{"compound": "SiGe (space group F-43m) doped with 7.3×10²⁰ cm⁻³ Ga occupying 3.12% of the Si sublattice", "system": "ordered-alloy model without spin-orbit coupling, periodic arrangement of neutral dopant atoms, undoped bulk r2SCAN cell dimensions", "method": "LAK on r2SCAN geometries", "remark": "not checked against measurements", "Fermi level below the valence band edge (undoped host with as many holes in rigid bands) [eV]": 0.289, "density of states at the Fermi level (undoped host with as many holes in rigid bands) [per eV per cm³]": 4.1e+21}
{"compound": "bulk Ge (Fd-3m) containing B_Ge defects at a site fraction of 1.85% (8.1×10²⁰ cm⁻³)", "system": "neutral dopants arranged periodically, fixed undoped r2SCAN cell, without spin-orbit interaction, Ec evaluated at L", "method": "DFT-r2SCAN", "remark": "not checked against measurements", "Fermi level below the valence band edge [eV]": 0.357, "Fermi level below the conduction band edge [eV]": 0.774}
{"compound": "P-4m2 phase of Si3Ge with indium substituted for 1.04% of its silicon atoms (3.8×10²⁰ dopants per cm³)", "system": "ordered alloy, periodic array of neutral dopants, site beside 2 Si and 2 Ge, at the undoped r2SCAN lattice, site symmetry mm2, no spin-orbit coupling", "method": "LAK on r2SCAN geometries", "remark": "not checked against measurements; another form is close in energy, and other methods may prefer it", "Fermi level below the valence band edge (undoped host with as many holes in jellium) [eV]": 0.182}
{"compound": "SiGe (space group F-43m) doped with 7.3×10²⁰ cm⁻³ Ga occupying 3.12% of the Ge sublattice", "system": "ordered-alloy model without spin-orbit coupling, periodic arrangement of neutral dopant atoms, undoped bulk r2SCAN cell dimensions", "method": "TASK on r2SCAN geometries", "remark": "not checked against measurements", "Fermi level below the valence band edge (undoped host with as many holes in rigid bands) [eV]": 0.329, "density of states at the Fermi level (undoped host with as many holes in rigid bands) [per eV per cm³]": 3.6e+21}
{"compound": "GaAs (space group F-43m) doped with 6.9×10²⁰ cm⁻³ Zn occupying 3.12% of the Ga sublattice", "system": "neutral dopants arranged periodically, fixed undoped r2SCAN cell, without spin-orbit interaction", "method": "DFT-r2SCAN", "remark": "not checked against measurements", "Fermi level below the valence band edge (undoped host with as many holes in jellium) [eV]": 0.224}
{"compound": "B-substituted 4H-SiC (P63mc, dopant concentration 7.6×10²⁰ cm⁻³, 1.56% of Si positions)", "system": "periodically repeated neutral dopants, h site coordinated by 4 C, r2SCAN lattice constants of the pristine host, site symmetry 3m, no SOC", "method": "TASK on r2SCAN geometries", "remark": "not checked against measurements; another form is close in energy, and other methods may prefer it", "Fermi level below the valence band edge (undoped host with as many holes in jellium) [eV]": 0.138}
{"compound": "tantalum-doped 2H-WSe2 (P63/mmc) at a doping level of 3.2×10²⁰ atoms/cm³ (2% W-site substitution)", "system": "bulk layered structure, periodically repeated neutral impurities, r2SCAN+rVV10 lattice of the pure host, spin-orbit coupling not included", "method": "r2SCAN on r2SCAN+rVV10 geometries", "remark": "not checked against measurements", "Fermi level below the valence band edge (undoped host with as many holes in rigid bands) [eV]": 0.200, "density of states at the Fermi level (undoped host with as many holes in rigid bands) [per eV per cm³]": 2.5e+21}
{"compound": "bulk GaAs (F-43m) in which C substitutes for 6.25% of the As (N_C = 1.4×10²¹ cm⁻³)", "system": "neutral dopants arranged periodically, fixed undoped r2SCAN cell, without spin-orbit interaction", "method": "TASK on r2SCAN geometries", "remark": "not checked against measurements", "Fermi level below the valence band edge (undoped host with as many holes in jellium) [eV]": 0.362}
{"compound": "4H-SiC (P63mc) with Ga on 2.78% of the Si sites (1.3×10²¹ cm⁻³)", "system": "periodic array of neutral dopants, site beside 4 C (hexagonal), at the undoped r2SCAN lattice, site symmetry 3m, no spin-orbit coupling", "method": "HSE06 on r2SCAN geometries", "remark": "not checked against measurements; another form is close in energy, and other methods may prefer it", "Fermi level below the valence band edge [eV]": 0.187, "Fermi level below the conduction band edge [eV]": 3.179}
{"compound": "InP (space group F-43m) doped with 3.1×10²⁰ cm⁻³ Be occupying 1.56% of the In sublattice", "system": "non-SOC calculation, ordered array of charge-neutral dopants, undoped r2SCAN+rVV10 cell parameters", "method": "LAK on r2SCAN geometries", "remark": "not checked against measurements", "Fermi level below the valence band edge (undoped host with as many holes in jellium) [eV]": 0.105}
{"compound": "Si3Ge (P-4m2) with In on 0.694% of the Si sites (2.5×10²⁰ cm⁻³)", "system": "ordered alloy, periodic array of neutral dopants, site beside 2 Si and 2 Ge, at the undoped r2SCAN lattice, site symmetry mm2, no spin-orbit coupling", "method": "LAK on r2SCAN geometries", "remark": "not checked against measurements; another form is close in energy, and other methods may prefer it; the Fermi level is uncertain", "Fermi level below the valence band edge [eV]": 0.161, "Fermi level below the conduction band edge [eV]": 0.991}
{"compound": "Si3Ge (P-4m2) with B on 4.17% of the Si sites (1.5×10²¹ cm⁻³)", "system": "ordered alloy, periodic array of neutral dopants, site beside 4 Si, at the undoped r2SCAN lattice, site symmetry -42m, no spin-orbit coupling", "method": "LAK on r2SCAN geometries", "remark": "not checked against measurements; another form is close in energy, and other methods may prefer it", "Fermi level below the valence band edge (undoped host with as many holes in rigid bands) [eV]": 0.422, "density of states at the Fermi level (undoped host with as many holes in rigid bands) [per eV per cm³]": 6e+21}
{"compound": "2H-WSe2 (P63/mmc) with 12.5% of the W atoms replaced by Nb (2.0×10²¹ cm⁻³)", "system": "bulk layered structure, periodically repeated neutral impurities, r2SCAN+rVV10 lattice of the pure host, spin-orbit coupling not included", "method": "TASK on r2SCAN+rVV10 geometries", "remark": "not checked against measurements; the sampled k-points may miss some valleys", "Fermi level below the valence band edge (undoped host with as many holes in jellium) [eV]": 0.468}
{"compound": "arsenic-doped 2H-WS2 (P63/mmc) at a doping level of 5.7×10²⁰ atoms/cm³ (1.56% S-site substitution)", "system": "bulk layered structure, periodically repeated neutral impurities, r2SCAN+rVV10 lattice of the pure host, spin-orbit coupling not included", "method": "LAK on r2SCAN+rVV10 geometries", "remark": "not checked against measurements", "Fermi level below the valence band edge [eV]": 0.341, "Fermi level below the conduction band edge [eV]": 1.488}
{"compound": "tantalum-doped 2H-MoSe2 (P63/mmc) at a doping level of 3.2×10²⁰ atoms/cm³ (2% Mo-site substitution)", "system": "bulk layered structure, periodically repeated neutral impurities, r2SCAN+rVV10 lattice of the pure host, spin-orbit coupling not included", "method": "r2SCAN on r2SCAN+rVV10 geometries", "remark": "not checked against measurements", "Fermi level below the valence band edge [eV]": 0.160, "Fermi level below the conduction band edge [eV]": 1.137}
{"compound": "bulk InAs (F-43m) in which Zn substitutes for 6.25% of the In (N_Zn = 1.1×10²¹ cm⁻³)", "system": "non-SOC calculation, ordered array of charge-neutral dopants, undoped r2SCAN+rVV10 cell parameters", "method": "LAK on r2SCAN geometries", "remark": "not checked against measurements", "Fermi level below the valence band edge (undoped host with as many holes in jellium) [eV]": 0.271}
{"compound": "2H-phase MoS2 (P63/mmc) with 4.17% V-for-Mo substitution (dopant concentration 7.7×10²⁰ cm⁻³)", "system": "bulk layered structure, periodically repeated neutral impurities, r2SCAN+rVV10 lattice of the pure host, spin-orbit coupling not included", "method": "HSE06 on r2SCAN+rVV10 geometries", "remark": "not checked against measurements", "Fermi level below the valence band edge [eV]": 0.388, "Fermi level below the conduction band edge [eV]": 1.764}
{"compound": "heavily indium-doped silicon (Fd-3m, 3.12% of sites substituted, 1.5×10²¹ cm⁻³)", "system": "neutral dopants arranged periodically, fixed undoped r2SCAN cell, without spin-orbit interaction", "method": "HSE06 on r2SCAN geometries", "remark": "not checked against measurements", "Fermi level below the valence band edge [eV]": 0.340, "Fermi level below the conduction band edge [eV]": 1.249}
{"compound": "bulk Si (Fd-3m) containing Al_Si defects at a site fraction of 1.56% (7.7×10²⁰ cm⁻³)", "system": "neutral dopants arranged periodically, fixed undoped r2SCAN cell, without spin-orbit interaction", "method": "DFT-r2SCAN", "remark": "not checked against measurements", "Fermi level below the valence band edge (undoped host with as many holes in jellium) [eV]": 0.257}
{"compound": "Al-substituted 3C-SiC (F-43m, 1.56% of the Si sublattice, dopant concentration 7.6×10²⁰ cm⁻³)", "system": "neutral dopants arranged periodically, fixed undoped r2SCAN cell, without spin-orbit interaction", "method": "HSE06 on r2SCAN geometries", "remark": "not checked against measurements", "Fermi level below the valence band edge (undoped host with as many holes in jellium) [eV]": 0.107}
{"compound": "P-4m2 phase of Si3Ge with aluminum substituted for 2.08% of its germanium atoms (2.5×10²⁰ dopants per cm³)", "system": "ordered-alloy model without spin-orbit coupling, periodic arrangement of neutral dopant atoms, undoped bulk r2SCAN cell dimensions", "method": "TASK on r2SCAN geometries", "remark": "not checked against measurements", "Fermi level below the valence band edge (undoped host with as many holes in rigid bands) [eV]": 0.164, "density of states at the Fermi level (undoped host with as many holes in rigid bands) [per eV per cm³]": 2.6e+21}
{"compound": "InAs (F-43m) with Ge on 6.25% of the As sites (1.1×10²¹ cm⁻³)", "system": "periodic array of neutral dopants, at the undoped r2SCAN+rVV10 lattice, no spin-orbit coupling", "method": "LAK on r2SCAN geometries", "remark": "not checked against measurements", "Fermi level below the valence band edge (undoped host with as many holes in jellium) [eV]": 0.271}
{"compound": "P-4m2 phase of Si3Ge with indium substituted for 2.08% of its germanium atoms (2.5×10²⁰ dopants per cm³)", "system": "ordered-alloy model without spin-orbit coupling, periodic arrangement of neutral dopant atoms, undoped bulk r2SCAN cell dimensions", "method": "DFT-r2SCAN", "remark": "not checked against measurements", "Fermi level below the valence band edge (undoped host with as many holes in rigid bands) [eV]": 0.147, "density of states at the Fermi level (undoped host with as many holes in rigid bands) [per eV per cm³]": 2.9e+21}
{"compound": "InP (space group F-43m) doped with 3.1×10²⁰ cm⁻³ Cd occupying 1.56% of the In sublattice", "system": "non-SOC calculation, ordered array of charge-neutral dopants, undoped r2SCAN+rVV10 cell parameters", "method": "DFT-r2SCAN", "remark": "not checked against measurements", "Fermi level below the valence band edge (undoped host with as many holes in jellium) [eV]": 0.112}